Simulation summary

Hf4InPd4Sb2Tl (space group I-4) by PET-OMat-S+D3(BJ) (machine-learned potential) -> E_form -0.59 eV per atom